Simulation summary

When BaAu2SnSe4 in C222_1 is calculated with r2SCAN+rVV10, the mean atoms-in-molecules (AIM) basin volume for Ba is 28.1 Å3, the mean atoms-in-molecules (AIM) basin volume for Au is 26.4 Å3, the mean atoms-in-molecules (AIM) basin volume for Sn is 20.2 Å3 and the mean atoms-in-molecules (AIM) basin volume for Se is 30.8 Å3.
We ran r2SCAN on La2RuC4 in Ibam (remark: metallic, and in good metals electrons carry most of the heat) and found that its K/μ is 2.79, its longitudinal speed of sound is 5.46 km/s, its vt is 2.69 km/s, its mean sound velocity vm is 3.02 km/s, its Debye temperature TD is 358 K and its minimum lattice thermal conductivity is 0.96 W/(m·K).
We ran r2SCAN on Sr2AuRhO6 in C2/m and found that its elastic shear modulus is 32.5 GPa, its Young's modulus is 89.1 GPa, its Poisson's ratio ν is 0.37, its theoretical density is 6.87 g/cm^3, its hydrostatic bulk modulus is 109 GPa and its A^U is 6.1.
We ran r2SCAN on CaLaZn2Ga2 in P-3m1 and found that its principal EFG component Vzz at the Ca site is -0.20 ×10²¹ V/m², its Ca-site field-gradient asymmetry parameter is 0.00, its absolute value of eQV_zz/h at the calcium nucleus is 0.194 MHz, its highest zero-field quadrupole resonance frequency of the Ca nuclei is 0.041 MHz, its principal EFG component Vzz at the La site is 2.13 ×10²¹ V/m² and its La-site field-gradient asymmetry parameter is 0.00.
We ran r2SCAN on HfZnAl in P-6m2 and found that its absorption cross section per particle volume (C_abs/V) for a small sphere immersed in water, 400 to 700 nm is 12 μm²/μm³ and its absorption cross section per particle volume (C_abs/V) for a small sphere immersed in water, 700 to 1350 nm is 5.4 μm²/μm³.
When Rb2FeTe3O12 in R-3m is calculated with r2SCAN, the number of 4p electrons per rubidium atom in filled states is 6.0, the occupied Rb 4p band centre relative to the VBM is -9.20 eV, the number of 3d electrons per iron atom in filled states is 5.7, the occupied Fe 3d band centre relative to the VBM is -4.62 eV, the number of 5s electrons per tellurium atom in filled states is 0.7 and the occupied Te 5s band centre relative to the VBM is -10.67 eV.
We ran r2SCAN + spin-orbit coupling on C11H14ClN3O2S in P-1 and found that its hole-band spin splitting is 0.00 meV, its linear-in-k valence-band spin-splitting parameter is 0.00 eV Å, its spin splitting ΔCB is 0.00 meV and its CB spin-splitting coefficient α is 0.00 eV Å.
We ran r2SCAN+rVV10 on Sn2SbSe6 in C2/m and found that its ε″ (interband, 0.5 eV) is 0.00, its ε″ (interband, 0.75 eV) is 0.34, its ε″ (interband, 1 eV) is 11, its ε″ (interband, 1.25 eV) is 5.7, its ε″ (interband, 1.5 eV) is 3.4 and its ε″ (interband, 2 eV) is 2.8.
We ran r2SCAN on FeCo2Pt8 in C2/m and found that its d(log moment)/d(log volume) is 0.44 and its hydrostatic bulk modulus is 233 GPa.
When TaNiVS4 in Imma is calculated with r2SCAN, the absolute value of eQV_zz/h at the tantalum nucleus is 756 MHz, the highest zero-field quadrupole resonance frequency of the Ta nuclei is 162 MHz, the principal EFG component Vzz at the V site is 3.72 ×10²¹ V/m², the V-site field-gradient asymmetry parameter is 0.46, the absolute value of eQV_zz/h at the vanadium nucleus is 4.68 MHz and the highest zero-field quadrupole resonance frequency of the V nuclei is 0.980 MHz.
When RbTl2MoBr6 in P2_1/c is calculated with r2SCAN+U+rVV10, the unsigned on-site spin magnetic moment (Mo, w/ SOC) is 2.31 Bohr magnetons and the total spin magnetization with SOC is 3.00 μB per formula unit.
We ran r2SCAN+rVV10 on La8CN3 in C2/m and found that its principal EFG component Vzz at the C site is 0.12 ×10²¹ V/m² and its C-site field-gradient asymmetry parameter is 0.40.
We ran r2SCAN on Ca2Zn4InGe3 in P-4m2 and found that its number of 3d electrons per zinc atom in filled states is 10, its barycentre of the filled part of the Zn 3d band referenced to the Fermi energy is -7.96 eV, its number of 5s electrons per indium atom in filled states is 1.4, its barycentre of the filled part of the In 5s band referenced to the Fermi energy is -5.82 eV, its number of 5p electrons per indium atom in filled states is 2.8 and its barycentre of the filled part of the In 5p band referenced to the Fermi energy is -3.53 eV.
When Y3Fe2Al4 in P-1 is calculated with r2SCAN, the N_4d(EF) of Y in states/(eV·Y atom) is 0.75, the N_3d(EF) of Fe in states/(eV·Fe atom) is 0.87 and the N_3p(EF) of Al in states/(eV·Al atom) is 0.26.
We ran r2SCAN on ScRhGaAl4 in P4/mmm and found that its principal EFG component Vzz at the Ga site is 3.03 ×10²¹ V/m², its Ga-site field-gradient asymmetry parameter is 0.00, its absolute value of eQV_zz/h at the gallium nucleus is 12.5 MHz, its highest zero-field quadrupole resonance frequency of the Ga nuclei is 6.27 MHz, its principal EFG component Vzz at the Al site is 4.10 ×10²¹ V/m² and its Al-site field-gradient asymmetry parameter is 0.72.
We ran r2SCAN+rVV10 on KZnPuSe3 in Cmcm and found that its mean atoms-in-molecules (AIM) basin volume for K is 21.7 Å3, its mean atoms-in-molecules (AIM) basin volume for Zn is 14.3 Å3, its mean atoms-in-molecules (AIM) basin volume for Pu is 21.2 Å3 and its mean atoms-in-molecules (AIM) basin volume for Se is 36.4 Å3.
When ZnSe3O9 in Cc is calculated with r2SCAN, the hole effective mass at 6 degrees from the crystallographic a direction is 6.1 m0, the hole effective mass along the b axis is 14 m0 and the hole effective mass mh* at 6° from the (001) normal is 36 m0.
When the 119Sn Mössbauer parameters of Zr2Ir3Sn2 in R3m is calculated with r2SCAN, the mean IS (vs. CaSnO3 or SnO2) is 1.35 mm/s.
We ran r2SCAN+U on Fe2B2O5 in P1 and found that its net spin moment is 0.00 μB/atom.
When CsCoCl3·2H2O in Pcca is calculated with r2SCAN+U, the maximum local spin magnetic moment μ_spin within a sphere is 2.61 Bohr magnetons and the energy difference E_non-AM − EAM between the most stable non-altermagnetic and altermagnetic orders is 0.0 meV per magnetic atom. As measured, CsCoCl3·2H2O (Pcca) has an ordered moment of 2.5 μB (for Co, neutron scattering).
We ran r2SCAN on ordered Zr0.5Ti1.5CS in P3m1 and found that its average interband contribution to Im(ε) in the 800–2500 nm range is 36.
We ran r2SCAN on Ta4Nb3Mo2 in P-1 and found that its electronic density of states at the Fermi level N(EF) is 1.02 per eV per atom.
We ran r2SCAN shifted to the HSE06 gap on CaCe2S2F4 in I4/mmm and found that its RI at 589 nm (polarization ⊥ c) is 2.37 and its n (E ∥ c, λ = 589 nm) is 1.98.
When CeIrI in P-3m1 is calculated with r2SCAN+rVV10, the formation energy from the elements is -1.17 eV atom⁻¹.
When LiGaPaCl6 in P-31c is calculated with r2SCAN+rVV10, the net spin moment is 0.11 μB/atom.
We ran r2SCAN+rVV10 on BaGeS3 in P2_1/c and found that its occupied S 3p band centre relative to the VBM is -1.75 eV.
We ran r2SCAN+rVV10 on Y4SnTeSe2 in P2/m and found that its number of 4d electrons per yttrium atom in filled states is 2.1, its barycentre of the filled part of the Y 4d band referenced to the Fermi energy is -3.28 eV, its number of 5s electrons per tin atom in filled states is 1.3, its barycentre of the filled part of the Sn 5s band referenced to the Fermi energy is -7.64 eV, its number of 5p electrons per tin atom in filled states is 3.2 and its barycentre of the filled part of the Sn 5p band referenced to the Fermi energy is -1.94 eV.
We ran r2SCAN on Sc5Rh6In in Cmmm and found that its bulk elastic modulus is 155 GPa.
We ran r2SCAN on MnRuIrGa in F-43m and found that its net spin moment is 0.00 μB/atom.
We ran HSE06 on NaTl3Be2F8 in P-3m1 and found that its theoretical minimum direct band gap is 5.33 eV, its bandgap calculated with spin–orbit coupling (SOC) is 5.05 eV and its theoretical min. direct gap (incl. SOC) is 5.12 eV.
We ran r2SCAN on Y4SiAsSe2 in P2/m and found that its worst-axis resistivity scaling figure of merit ρ0 × λ is 28.2 ×10⁻¹⁶ Ω m².
When In2Pa2Se5 in Cmce is calculated with r2SCAN+rVV10, the avg. Bader charge (In) is 0.66 e, the avg. Bader charge (Pa) is 1.98 e and the avg. Bader charge (Se) is -1.06 e.